{"formula": "LaAsO₄ (lanthanum arsenate)", "sg": "I4₁/amd", "case": "at 8 GPa", "xc": "PET-OMat-S+D3(BJ) (machine-learned potential)", "remark": "without LO-TO splitting", "highest Γ-point phonon frequency [cm^-1]": 877}
{"formula": "BiScN2", "sg": "C2/m", "xc": "PBEsol", "hole conductivity effective mass (directional harmonic mean) [m₀]": 0.389}
{"formula": "Fe₄Co₃Ni", "sg": "Pmm2", "case": "+2% biaxial strain in the (010) plane", "xc": "PBEsol", "length of lattice vector a [angstrom]": 2.525, "unit-cell edge length b [angstrom]": 8.109, "unit-cell edge length c [angstrom]": 4.335, "crystal density [g/cm³]": 8.586, "average nearest-neighbor distance [angstrom]": 2.454, "shortest Ni–neighbor distance in the first coordination shell [angstrom]": 2.439}
{"formula": "NbZr2W3N6", "sg": "P3m1", "xc": "MACE-MPA-0 (machine-learned potential)", "frequency of the lowest Γ-point optical mode (negative values denote imaginary frequencies) [cm^-1]": 34.11}